Simulation summary

HSEsol run on ZrVNiSi3 [Amm2] finished: volume = 14.1 A^3/atom
HISS run on ordered Sn0.375Ge0.625 [P-4m2], -0.75% isotropic strain within the (110) plane finished: volume = 26.4 A^3/atom
WC run on HfTiN [P4/nmm] finished: volume = 13.5 A^3/atom
rVV10 run on In2Ga2SSe3 [Pm], -3% isotropic strain within the (001) plane finished: volume = 26.2 A^3/atom